rhombohedral AsIMgSr (space group R-3m)
functional: r2SCAN+D3(BJ)
directional harmonic mean hole mass ⟨1/mh*⟩⁻¹: 0.556 m₀

MgCd3Te3Se (space group Pm)
functional: DFT (LDA)
directional harmonic mean hole mass ⟨1/mh*⟩⁻¹: 0.240 m₀

FrNaHgS2 (space group I-4m2)
functional: TASK
directional harmonic mean hole mass ⟨1/mh*⟩⁻¹: 0.801 m₀

trigonal YCuS2 (yttrium copper sulfide) (space group P3m1)
functional: TASK
directional harmonic mean hole mass ⟨1/mh*⟩⁻¹: 0.778 m₀

cubic CsYRuH6 (cesium yttrium ruthenium hydride) (space group F-43m)
functional: DFT-r2SCAN
remark: doubtful
directional harmonic mean hole mass ⟨1/mh*⟩⁻¹: 3.619 m₀

orthorhombic ordered KCl0.2I0.8 (space group Immm)
functional: DFT-r2SCAN
directional harmonic mean hole mass ⟨1/mh*⟩⁻¹: 1.311 m₀

hexagonal LiMgSb (lithium magnesium antimonide) (space group P6_3mc)
functional: PBEsol+D3
directional harmonic mean hole mass ⟨1/mh*⟩⁻¹: 0.198 m₀

rhombohedral NaIrSe2 (sodium iridium selenide) (space group R3m)
functional: DFT-PBEsol
directional harmonic mean hole mass ⟨1/mh*⟩⁻¹: 0.980 m₀
Hill shear modulus: 22.24 GPa
Young's modulus (Voigt–Reuss–Hill average): 59.64 GPa
elastic stiffness constant C11: 137.9 GPa
elastic stiffness constant C12: 49.64 GPa

tetragonal CsNa2TaS4 (cesium sodium tantalum sulfide) (space group I-42m)
functional: DFT-PBEsol
remark: doubtful
directional harmonic mean hole mass ⟨1/mh*⟩⁻¹: 1.458 m₀

orthorhombic ordered Ga0.5Al0.5Sb (space group Pmm2)
functional: DFT-PBEsol
directional harmonic mean hole mass ⟨1/mh*⟩⁻¹: 0.098 m₀
Hill shear modulus: 30.27 GPa
Young's modulus (Voigt–Reuss–Hill average): 76.29 GPa
polycrystalline Poisson's ratio ν (Hill average): 0.260
theoretical Vickers hardness (Hv, empirical model): 4.571 GPa
experiment: Ga0.5Al0.5Sb (alloy, F-43m): Knoop hardness 3.29 GPa (polycrystal)

Sn2SSe3 (space group Pmn21)
functional: DFT-PBEsol
remark: doubtful
directional harmonic mean hole mass ⟨1/mh*⟩⁻¹: 0.460 m₀

monoclinic Ca2MoO5 (calcium molybdenum oxide) (space group C2)
functional: SCAN
remark: doubtful
directional harmonic mean hole mass ⟨1/mh*⟩⁻¹: 2.394 m₀

tetragonal RbK2TaSe4 (rubidium potassium tantalum selenide) (space group I-42m)
functional: DFT-r2SCAN
directional harmonic mean hole mass ⟨1/mh*⟩⁻¹: 1.385 m₀
highest zone-center phonon frequency of the computed cell: 273.4 cm^-1

orthorhombic Be4S2Se3Zn (space group Imm2)
functional: rVV10
remark: doubtful
directional harmonic mean hole mass ⟨1/mh*⟩⁻¹: 0.490 m₀

rhombohedral In2Sc2AlN5 (indium scandium aluminum nitride) (space group R3m)
functional: DFT-PBEsol
directional harmonic mean hole mass ⟨1/mh*⟩⁻¹: 0.562 m₀

monoclinic HgSeTe2Zn2 (space group Cm)
functional: DFT-PBEsol
remark: doubtful: the gap is so narrow that the bands may be inverted
directional harmonic mean hole mass ⟨1/mh*⟩⁻¹: 0.070 m₀